compound; theory; remark; result
Fm-3m RbBr(100) on R-3c RhF3(10-14); r2SCAN+rVV10 with HSE06 band edges; -; "VBM of the film relative to the substrate -0.63 eV; CBM of the film relative to the substrate 1.53 eV"
hexagonal MoSe2 (0001) on top of cubic PbSe (111); r2SCAN+rVV10 with HSE06 band edges; -; VBM of the film relative to the substrate -1.09 eV
tetragonal InGaSb2 (112) [zincblende (110)] on top of rhombohedral Tl2O (0001); r2SCAN+rVV10 with HSE06 band edges; -; "VBM of the film relative to the substrate 0.79 eV; CBM of the film relative to the substrate -0.06 eV"
tetragonal HfO2 (100) on top of tetragonal WO3 (001); r2SCAN+rVV10 with HSE06 band edges; -; "VBM of the film relative to the substrate 1.08 eV; CBM of the film relative to the substrate 5.72 eV"
orthorhombic BaMgF4 (010) on top of post-perovskite CaPtO3 (110); r2SCAN+rVV10 with HSE06 band edges; -; "VBM of the film relative to the substrate -4.23 eV; CBM of the film relative to the substrate 2.13 eV"
ferroelectric orthorhombic ZrO2 (110) on top of cubic GeTe (110); r2SCAN+rVV10 with HSE06 band edges; -; "VBM of the film relative to the substrate -4.09 eV; CBM of the film relative to the substrate 1.12 eV"
Pnma GdGaO3(100) on Fm-3m Na2Te(110); r2SCAN+rVV10 with HSE06 band edges; 4f levels left out; "VBM of the film relative to the substrate -2.35 eV; CBM of the film relative to the substrate 0.76 eV"
cubic HfO2 (110) on top of orthorhombic BaTiO3 (010); r2SCAN+rVV10 with HSE06 band edges; -; "VBM of the film relative to the substrate 0.37 eV; CBM of the film relative to the substrate 2.29 eV"
tetragonal HgCdTe2 (100) [zincblende (110)] on top of tetragonal CuInS2 (110); r2SCAN+rVV10 with HSE06 band edges; -; "VBM of the film relative to the substrate 0.18 eV; CBM of the film relative to the substrate -0.58 eV"
tetragonal AgInS2 (101) on top of chalcopyrite MgGeAs2 (101), fit 2; r2SCAN+rVV10 with dielectric-dependent hybrid r2SCAN band edges; this method missed its lab check; "VBM of the film relative to the substrate -0.57 eV; CBM of the film relative to the substrate -0.50 eV"
defect chalcopyrite ZnAl2Te4 (100) on top of cubic CrN (100); r2SCAN+rVV10 with HSE06 band edges; -; "VBM of the film relative to the substrate -0.43 eV; CBM of the film relative to the substrate 0.15 eV"
I-4 ZnGa2S4(100) on Pbcn BiVO4(010); r2SCAN+rVV10 with HSE06 band edges; -; "VBM of the film relative to the substrate 1.38 eV; CBM of the film relative to the substrate 1.40 eV"
orthorhombic Ag2SO4 (001) on top of fluorite CaF2 (111); r2SCAN+rVV10 with HSE06 band edges; -; "VBM of the film relative to the substrate 3.08 eV; CBM of the film relative to the substrate -3.25 eV"
P63/mmc BN(0001) on P21/c LaVO4(011); r2SCAN+rVV10 with HSE06 band edges; -; "VBM of the film relative to the substrate 1.20 eV; CBM of the film relative to the substrate 1.60 eV"
cubic MgS (100) on top of rhombohedral Ba2NF (10-14); r2SCAN+rVV10 with HSE06 band edges; -; "VBM of the film relative to the substrate -1.69 eV; CBM of the film relative to the substrate 0.31 eV"
tetragonal NdOBr (001) on top of palmierite-type Ba3V2O8 (0001); r2SCAN+rVV10 with HSE06 band edges; 4f levels left out; "VBM of the film relative to the substrate -2.13 eV; CBM of the film relative to the substrate -1.98 eV"